DFT results

Crystal; System; Method; Remark; A_iso(¹⁷⁷Hf) [MHz]; Dipolar ¹⁷⁷Hf hyperfine coupling constant T (A∥ = a_iso + 2T) [MHz]
m-hafnium oxide; N_O–Ca_Hf pair, charge +2, spin 1/2, on the O site with 3 Hf at a mean 2.08 Å, about C1 symmetry, nucleus: Hf with 7 O at 2.05 to 2.22 Å and 1 N at 2.60 Å, 2.6 Å from the atom with the most spin; HSE06; the isotropic part lacks core polarization; -3.29; 1.97